Task: estimate the DFT (r2SCAN) result for a pair made of Si substituting for Ga and Cd substituting for Ga in wurtzite GaN (charge 0, C1 symmetry, local vibrational mode: the 5th highest of 10 found about its light atoms, mostly of atoms other than the defect's Si, in a phonon gap) (remark: the defect has a further local mode, which wasn't calculated).
Answer: proportion of the vibrational mode's kinetic energy carried by an N neighbour 1.78 Å away from the Si of the defect (lesser share of 2 such neighbours) 0.02